DFT results

Within HSE, the NiPdFe (100) surface in I4mm (t_film = 5.2 Å) is found to have a net moment of 1.5 μB per atom.